Calculated properties

formula; space group; case; experiment; method; remark; result
D022 Al₃V; -; point defect Mn_Al (site 1 of 2), 16.7% Mn; -; DFT-HSE06; doubtful: the average over energy may be far from the value at the Fermi level itself, and can even change the other way; DOS near E_F (about ±0.4 eV) 0.220 states/eV per atom
Al₈RhNi₇; Cmmm, No. 65; middle pair; -; DFT-HSE06; -; DOS near E_F (about ±0.4 eV) 0.288 states/eV per atom
CoSmSb₂; P4/nmm, No. 129; point defect V_Co×, 32-atom cell, from the pure elements; -; DFT-PBEsol; -; E_form -0.1 eV
Eu; P6₃/mmc, No. 194; -; Eu (Im-3m): ordered moment = 5.9 μB (for Eu, average atomic moment, neutron diffraction); DFT-HSE06; -; "DOS near E_F (about ±0.2 eV) 1.170 states/eV per atom; near-E_F spin polarization 32.85 %; largest atomic spin magnetic moment 7.553 Bohr magnetons"